Simulation summary

a-GaZnO (Ga:Zn = 1:1), O atom (bonded to 1 Ga and 2 Zn; to 1 Ga and 3 Zn without the defect; 2.64 Å from the defect) at interstitial H (charge -1; as a hydroxyl; nearest metals Ga at 2.4 Å, Zn at 2.4 Å, Zn at 2.7 Å, Zn at 3.1 Å and Zn at 3.2 Å)
functional: HSE06 on r2SCAN geometries
remark: such values missed their lab check; a learned potential made the glass; metals trap two of the electrons, and in HSE06 such forms are almost never as stable as charge +1; includes a lasting rearrangement of the glass
C_Q(¹⁷O): -3.91 MHz

amorphous indium gallium zinc oxide with an atomic ratio of In:Ga:Zn = 2:2:1, O atom (bonded to 1 In, 1 Ga and 2 Zn at 1.91 to 2.29 Å), defect-free, quenched sample 4
functional: r2SCAN with semicore states
remark: such values missed their lab check; a learned potential made the glass
C_Q(¹⁷O): -3.49 MHz